MnIr2Te6, (010)-cut slab, about 8 Å thick (on the ordered crystal's own axes) | HSE06 | net magnetization 0.37 μB/atom